DFT results

* BaLa2Ga3 (space group P4/mmm): HSE06 (remark: without LO-TO splitting) ω_max(Γ) 129 cm^-1
* Cu3Sn2Pb (space group R32): HSE12 atomic volume 19.6 Å^3/atom